DFT results

1. nitrogen-on-oxygen substitutional defect in InGaZnO4 (amorphous), original O-site coordination: Ga, Zn and In at 1.86, 1.97 and 2.21 Å, respectively: DD-PBE0 (remark: a learned potential made the glass; not checked against measurements, and a related check on crystals missed; a single hole may be bound too weakly; one site in one model) transition level below conduction band (+1/0) 0.87 eV, transition level below conduction band (0/-1) 1.33 eV, transition level above valence band (+1/0) 2.73 eV, transition level above valence band (0/-1) 2.27 eV